| Crystal | Symmetry | Functional | Result |
|---|---|---|---|
| Mn6SiGe2 | P-62m | PBEsol | second-order elastic constant C$_{13}$ 105.1 GPa; second-order elastic constant C$_{33}$ 98.70 GPa; second-order elastic constant C$_{44}$ 97.05 GPa; largest local spin magnetic moment μ$_{spin}$ 2.933 μ_B; ν$_H$ 0.291; polycrystalline P-wave velocity 5.127 km s⁻¹ |
| Ca$_2$PCl | R$\bar{3}$m, no. 166 | PBEsol | second-order elastic constant C$_{13}$ 21.90 GPa; second-order elastic constant C$_{33}$ 56.19 GPa; second-order elastic constant C$_{44}$ 21.33 GPa; ν$_H$ 0.246; polycrystalline P-wave velocity 5.345 km s⁻¹; transverse acoustic velocity v$_T$ in polycrystalline form 3.100 km s⁻¹ |
| AlZnPdRh | P4mm, no. 99 | PBEsol | second-order elastic constant C$_{13}$ 160.2 GPa; second-order elastic constant C$_{33}$ 234.5 GPa; second-order elastic constant C$_{44}$ 101.7 GPa; ν$_H$ 0.340; polycrystalline P-wave velocity 5.446 km s⁻¹; transverse acoustic velocity v$_T$ in polycrystalline form 2.682 km s⁻¹ |
| Al4NP3 | P-4m2 | PBEsol | second-order elastic constant C$_{13}$ 79.63 GPa; second-order elastic constant C$_{33}$ 125.7 GPa; second-order elastic constant C$_{44}$ 63.83 GPa; ν$_H$ 0.284; empirically predicted hardness H$_V$ 7.819 GPa; polycrystalline P-wave velocity 8.162 km s⁻¹ |
| Cu$_2$CaSiS$_4$ | I$\bar{4}$2m, no. 121 | PBEsol | second-order elastic constant C$_{13}$ 64.51 GPa; second-order elastic constant C$_{33}$ 60.82 GPa; second-order elastic constant C$_{44}$ 24.69 GPa; ν$_H$ 0.392; polycrystalline P-wave velocity 5.088 km s⁻¹; transverse acoustic velocity v$_T$ in polycrystalline form 2.144 km s⁻¹ |
| InVZr$_2$ | P4/mmm, no. 123 | PBEsol | second-order elastic constant C$_{13}$ 100.5 GPa; second-order elastic constant C$_{33}$ 120.9 GPa; second-order elastic constant C$_{44}$ 50.50 GPa; isotropically averaged Drude plasma energy 3.696 eV; basal-plane Drude plasma energy ħω_p 4.285 eV; unscreened plasma frequency along c 2.064 eV |
| MnCu$_2$GeSe$_4$ | I$\bar{4}$2m, no. 121 | PBEsol | second-order elastic constant C$_{13}$ 55.65 GPa; second-order elastic constant C$_{33}$ 84.42 GPa; second-order elastic constant C$_{44}$ 29.56 GPa; largest local spin magnetic moment μ$_{spin}$ 4.039 μ_B; ν$_H$ 0.351; polycrystalline P-wave velocity 4.187 km s⁻¹ |
| GaIn$_3$Mg$_2$O$_8$ | R$\bar{3}$m, no. 166 | PBEsol | second-order elastic constant C$_{13}$ 93.50 GPa; second-order elastic constant C$_{33}$ 253.0 GPa; second-order elastic constant C$_{44}$ 57.79 GPa; ν$_H$ 0.313; polycrystalline P-wave velocity 6.335 km s⁻¹; transverse acoustic velocity v$_T$ in polycrystalline form 3.307 km s⁻¹ |
| PdTi$_2$N | R$\bar{3}$m, no. 166 | PBEsol | second-order elastic constant C$_{13}$ 119.6 GPa; second-order elastic constant C$_{33}$ 390.1 GPa; second-order elastic constant C$_{44}$ 62.17 GPa; isotropically averaged Drude plasma energy 3.833 eV; basal-plane Drude plasma energy ħω_p 4.343 eV; directionally averaged resistivity–mean free path product 12.77 10⁻¹⁶ Ω m² |
| TiYN$_2$ | R$\bar{3}$m, no. 166 | PBEsol | second-order elastic constant C$_{13}$ 134.0 GPa; second-order elastic constant C$_{33}$ 454.4 GPa; second-order elastic constant C$_{44}$ 176.8 GPa; isotropically averaged Drude plasma energy 5.453 eV; basal-plane Drude plasma energy ħω_p 5.232 eV; unscreened plasma frequency along c 5.870 eV |
| TiRh2Zn | P4/mmm | PBEsol | second-order elastic constant C$_{13}$ 146.4 GPa; second-order elastic constant C$_{33}$ 319.2 GPa; second-order elastic constant C$_{44}$ 88.02 GPa; isotropically averaged Drude plasma energy 2.349 eV; basal-plane Drude plasma energy ħω_p 2.769 eV; directionally averaged resistivity–mean free path product 38.11 10⁻¹⁶ Ω m² |
| AlCoTi | I4mm, no. 107 | HISS | second-order elastic constant C$_{13}$ 120.4 GPa; second-order elastic constant C$_{33}$ 238.0 GPa; second-order elastic constant C$_{44}$ 95.35 GPa; ν$_H$ 0.263; polycrystalline P-wave velocity 7.183 km s⁻¹; transverse acoustic velocity v$_T$ in polycrystalline form 4.076 km s⁻¹ |
| TaTiZnGa | I-4m2 | HSE06 | second-order elastic constant C$_{13}$ 114.9 GPa; second-order elastic constant C$_{33}$ 194.7 GPa; second-order elastic constant C$_{44}$ 126.0 GPa; ν$_H$ 0.281; polycrystalline P-wave velocity 5.061 km s⁻¹; transverse acoustic velocity v$_T$ in polycrystalline form 2.793 km s⁻¹ |
| Ca4As2BrI | R-3m | PBEsol | second-order elastic constant C$_{13}$ 19.61 GPa; second-order elastic constant C$_{33}$ 51.31 GPa; second-order elastic constant C$_{44}$ 19.11 GPa; ν$_H$ 0.246; polycrystalline P-wave velocity 4.079 km s⁻¹; transverse acoustic velocity v$_T$ in polycrystalline form 2.369 km s⁻¹ |
| Al$_2$MgTe$_4$ | I$\bar{4}$, no. 82 | N12 | second-order elastic constant C$_{13}$ 23.58 GPa; second-order elastic constant C$_{33}$ 42.25 GPa; second-order elastic constant C$_{44}$ 23.39 GPa; ν$_H$ 0.262; polycrystalline P-wave velocity 3.341 km s⁻¹; transverse acoustic velocity v$_T$ in polycrystalline form 1.897 km s⁻¹ |
| CuRu$_2$Nb | P4/mmm, no. 123 | HSE06 | second-order elastic constant C$_{13}$ 235.8 GPa; second-order elastic constant C$_{33}$ 325.0 GPa; second-order elastic constant C$_{44}$ 169.6 GPa; ν$_H$ 0.312; polycrystalline P-wave velocity 6.138 km s⁻¹; transverse acoustic velocity v$_T$ in polycrystalline form 3.206 km s⁻¹ |
| CuMo | P4/mmm, no. 123 | PBEsol | second-order elastic constant C$_{13}$ 172.9 GPa; second-order elastic constant C$_{33}$ 278.9 GPa; second-order elastic constant C$_{44}$ 130.1 GPa; ν$_H$ 0.372; polycrystalline P-wave velocity 5.549 km s⁻¹; transverse acoustic velocity v$_T$ in polycrystalline form 2.508 km s⁻¹ |
| CdPbSTe | R3m, no. 160 | PBEsol | second-order elastic constant C$_{13}$ 6.79 GPa; second-order elastic constant C$_{33}$ 25.59 GPa; second-order elastic constant C$_{44}$ 13.74 GPa; ν$_H$ 0.337; polycrystalline P-wave velocity 2.442 km s⁻¹; transverse acoustic velocity v$_T$ in polycrystalline form 1.211 km s⁻¹ |
| CsRb2I3 | P-3m1 | N12 | second-order elastic constant C$_{13}$ 6.60 GPa; second-order elastic constant C$_{33}$ 12.52 GPa; second-order elastic constant C$_{44}$ 6.77 GPa; ν$_H$ 0.272; polycrystalline P-wave velocity 2.041 km s⁻¹; transverse acoustic velocity v$_T$ in polycrystalline form 1.141 km s⁻¹ |
| Cu2CdGeS4 | I-42m | PBEsol | second-order elastic constant C$_{13}$ 67.11 GPa; second-order elastic constant C$_{33}$ 99.49 GPa; second-order elastic constant C$_{44}$ 40.06 GPa; ν$_H$ 0.336; polycrystalline P-wave velocity 5.038 km s⁻¹; transverse acoustic velocity v$_T$ in polycrystalline form 2.503 km s⁻¹ |
| AuTiZr$_2$ | P4/mmm, no. 123 | HSE06 | second-order elastic constant C$_{13}$ 103.6 GPa; second-order elastic constant C$_{33}$ 167.7 GPa; second-order elastic constant C$_{44}$ 76.78 GPa; ν$_H$ 0.301; polycrystalline P-wave velocity 4.702 km s⁻¹; transverse acoustic velocity v$_T$ in polycrystalline form 2.510 km s⁻¹ |
| MgAgZn2 | I4/mmm | PBEsol | second-order elastic constant C$_{13}$ 70.55 GPa; second-order elastic constant C$_{33}$ 97.57 GPa; second-order elastic constant C$_{44}$ 47.39 GPa; isotropically averaged Drude plasma energy 7.370 eV; basal-plane Drude plasma energy ħω_p 7.979 eV; unscreened plasma frequency along c 5.970 eV |
| InNiCu$_2$ | P4/mmm, no. 123 | PBEsol | second-order elastic constant C$_{13}$ 122.1 GPa; second-order elastic constant C$_{33}$ 192.5 GPa; second-order elastic constant C$_{44}$ 70.56 GPa; ν$_H$ 0.346; polycrystalline P-wave velocity 4.789 km s⁻¹; transverse acoustic velocity v$_T$ in polycrystalline form 2.326 km s⁻¹ |
| CaAl2Te4 | I422 | PBEsol | second-order elastic constant C$_{13}$ 17.23 GPa; second-order elastic constant C$_{33}$ 86.36 GPa; second-order elastic constant C$_{44}$ 20.91 GPa; ν$_H$ 0.275 |
| TiLiNO | P$\bar{6}$m2, no. 187 | LDA | second-order elastic constant C$_{13}$ 71.65 GPa; second-order elastic constant C$_{33}$ 536.8 GPa; second-order elastic constant C$_{44}$ 119.6 GPa; ν$_H$ 0.333 |
| B$_2$PN | I$\bar{4}$2d, no. 122 | LDA | second-order elastic constant C$_{13}$ 131.2 GPa; second-order elastic constant C$_{33}$ 480.0 GPa; second-order elastic constant C$_{44}$ 268.1 GPa; ν$_H$ 0.147; empirically predicted hardness H$_V$ 35.22 GPa; polycrystalline P-wave velocity 13.04 km s⁻¹ |
| AgBa$_2$ | I4/mmm, no. 139 | PBEsol | second-order elastic constant C$_{13}$ 9.30 GPa; second-order elastic constant C$_{33}$ 26.92 GPa; second-order elastic constant C$_{44}$ 9.31 GPa; ν$_H$ 0.252; polycrystalline P-wave velocity 2.435 km s⁻¹; transverse acoustic velocity v$_T$ in polycrystalline form 1.403 km s⁻¹ |
| ScZrPSe | R3m | PBEsol | second-order elastic constant C$_{13}$ 79.53 GPa; second-order elastic constant C$_{33}$ 195.0 GPa; second-order elastic constant C$_{44}$ 78.78 GPa; isotropically averaged Drude plasma energy 2.116 eV; basal-plane Drude plasma energy ħω_p 2.342 eV; unscreened plasma frequency along c 1.568 eV |
| Be2Zn2STe3 | P-4m2 | PBEsol | second-order elastic constant C$_{13}$ 46.11 GPa; second-order elastic constant C$_{33}$ 89.89 GPa; second-order elastic constant C$_{44}$ 38.82 GPa; ν$_H$ 0.279; polycrystalline P-wave velocity 4.479 km s⁻¹; transverse acoustic velocity v$_T$ in polycrystalline form 2.479 km s⁻¹ |
| Hf$_2$ZrS$_2$Se$_4$ | P3m1, no. 156 | HSE06+D3(BJ) | second-order elastic constant C$_{13}$ 11.73 GPa; second-order elastic constant C$_{33}$ 57.92 GPa; second-order elastic constant C$_{44}$ 17.59 GPa; ν$_H$ 0.206 |
| Ca2GaSn | P4/mmm | PBEsol | second-order elastic constant C$_{13}$ 37.97 GPa; second-order elastic constant C$_{33}$ 46.81 GPa; second-order elastic constant C$_{44}$ 36.79 GPa; ν$_H$ 0.300; polycrystalline P-wave velocity 3.884 km s⁻¹; transverse acoustic velocity v$_T$ in polycrystalline form 2.075 km s⁻¹ |
| SnIn$_2$MgN$_4$ | I$\bar{4}$2m, no. 121 | PBEsol | second-order elastic constant C$_{13}$ 112.9 GPa; second-order elastic constant C$_{33}$ 169.8 GPa; second-order elastic constant C$_{44}$ 86.78 GPa; ν$_H$ 0.314; polycrystalline P-wave velocity 5.830 km s⁻¹; transverse acoustic velocity v$_T$ in polycrystalline form 3.034 km s⁻¹ |